DFT results

Within GAM, the (010) face of Ru3 Ta1 Ti2 in Cmmm, orthorhombic (6.5-Å-thick slab) is found to have a D(E) averaged from about 0.2 eV below to about 0.2 eV above E_F of 0.873 states/eV per atom. Within PBEsol, the (101) surface of CaMg5Y4 in P4/mmm (11.1 Å film) is found to have a D(E) averaged from about 0.2 eV below to about 0.2 eV above E_F of 1.226 states/eV per atom. Within HSE06, L10 FeNi in P4/mmm, tetragonal is found to have a D(E) averaged from about 0.2 eV below to about 0.2 eV above E_F of 0.397 states/eV per atom, a spin polarization near E_F of -51.78 % and a largest on-site spin moment of 3.035 Bohr magnetons. As measured, Fe0.5Ni0.5 (alloy, Fm-3m) has an ordered moment of 2.54 μB (single crystal, for Fe, 300 K, disordered, neutron scattering). The (101) surface of CaLaCo4P4 in P4/mmm (3.5 Å film) was studied in HSEsol, where its D(E) averaged from about 0.2 eV below to about 0.2 eV above E_F equals 0.201 states/eV per atom, its spin polarization near E_F equals 99.65 % and its largest on-site spin moment equals 1.373 Bohr magnetons. The (100) face of Co1 Ni5 Rh4 in C2/m, monoclinic (19.1-Å-thick slab) was studied in AM05, where its D(E) averaged from about 0.2 eV below to about 0.2 eV above E_F equals 1.731 states/eV per atom, its spin polarization near E_F equals -19.62 % and its largest on-site spin moment equals 1.750 Bohr magnetons. A slab model of the (0001) surface of Ti1 Zn3 (ca. 8 Å thick) was studied in r²SCAN, where its D(E) averaged from about 0.2 eV below to about 0.2 eV above E_F equals 0.787 states/eV per atom. The (010) surface of Ca2NiCuSn4 in Amm2 (10.9 Å film) was studied in LDA, where its D(E) averaged from about 0.2 eV below to about 0.2 eV above E_F equals 0.480 states/eV per atom. A (100) film of CaPd2InGa (about 9 Å thick (on the ordered crystal's own axes)) was studied in HSE06, where its D(E) averaged from about 0.2 eV below to about 0.2 eV above E_F equals 0.404 states/eV per atom. Within optB88-vdW, the (100) face of Ag1 Au1 Sc1 in P4/nmm, tetragonal (5.3-Å-thick slab) is found to have a D(E) averaged from about 0.2 eV below to about 0.2 eV above E_F of 0.865 states/eV per atom. Nb2 Ta6 Ti1 in P-3m1, trigonal was studied in r2SCAN+D3(BJ), where its D(E) averaged from about 0.2 eV below to about 0.2 eV above E_F equals 1.325 states/eV per atom. The (110) face of Al1 Pd1 Rh1 Zn1 in P4mm, tetragonal (8.5-Å-thick slab) was studied in HSE06, where its D(E) averaged from about 0.2 eV below to about 0.2 eV above E_F equals 0.276 states/eV per atom. Within PBEsol, the (100) face of Mo1 Nb4 Ta4 in I4/mmm, tetragonal (9.8-Å-thick slab) is found to have a D(E) averaged from about 0.2 eV below to about 0.2 eV above E_F of 1.014 states/eV per atom. Within HISS, the (100) face of Al2 Fe8 Si1 in C2/m, monoclinic (10.0-Å-thick slab) is found to have a D(E) averaged from about 0.2 eV below to about 0.2 eV above E_F of 0.233 states/eV per atom, a spin polarization near E_F of 4.79 % and a largest on-site spin moment of 3.237 Bohr magnetons. Within HSE06, the (010) surface of Sc2TiRu3Si3 in Amm2 (11.6 Å film) is found to have a D(E) averaged from about 0.2 eV below to about 0.2 eV above E_F of 0.391 states/eV per atom. Within vdW-DF, the (110) face of Co1 Mn1 Si1 V1 in F-43m, cubic (5.9-Å-thick slab) is found to have a D(E) averaged from about 0.2 eV below to about 0.2 eV above E_F of 0.836 states/eV per atom, a spin polarization near E_F of -8.47 % and a largest on-site spin moment of 0.770 Bohr magnetons. Within HSE06, the (100) face of La1 Ni1 P2 Rh1 in P4/nmm, tetragonal (12.2-Å-thick slab) is found to have a D(E) averaged from about 0.2 eV below to about 0.2 eV above E_F of 0.261 states/eV per atom. Within r2SCAN+rVV10, Ru2NiCuAl4 in I4mm is found to have a D(E) averaged from about 0.2 eV below to about 0.2 eV above E_F of 0.334 states/eV per atom. The (100) surface of Ba2VS4 in I4/mmm (11.5 Å film) was studied in HSE06 (remark: doubtful: the cells may be in different spin or electronic states, so their differences needn't come from the stated change), where its D(E) averaged from about 0.2 eV below to about 0.2 eV above E_F equals 0.094 states/eV per atom, its spin polarization near E_F equals 99.99 % and its largest on-site spin moment equals 1.575 Bohr magnetons. The (110) surface of SrAg2Al2 in P4/nmm (6.6 Å film) was studied in r2SCAN+SOC (remark: doubtful), where its D(E) averaged from about 0.2 eV below to about 0.2 eV above E_F equals 0.475 states/eV per atom. The (010) surface of Ga in Cmcm (4.0 Å film) was studied in LDA+SOC (remark: doubtful), where its D(E) averaged from about 0.2 eV below to about 0.2 eV above E_F equals 0.676 states/eV per atom. Within HSE06, the (11-20) face of As1 N1 Ti2 in R3m, rhombohedral (7.8-Å-thick slab) is found to have a D(E) averaged from about 0.2 eV below to about 0.2 eV above E_F of 0.232 states/eV per atom. The (100) face of Ag4 In2 Zn1 in C2/m, monoclinic (17.4-Å-thick slab) was studied in optB88-vdW, where its D(E) averaged from about 0.2 eV below to about 0.2 eV above E_F equals 0.321 states/eV per atom. Within LDA, the (001) surface of Ag2ClF2 in Fddd (9.5 Å film) is found to have a D(E) averaged from about 0.2 eV below to about 0.2 eV above E_F of 0.632 states/eV per atom. Within HSE06, ordered AlAs0.5Sb0.5 in R-3m, rhombohedral is found to have a D(E) averaged from about 0.2 eV below to about 0.2 eV above E_F of 0.301 states/eV per atom and an average Fermi velocity of 9.655 10⁵ m/s.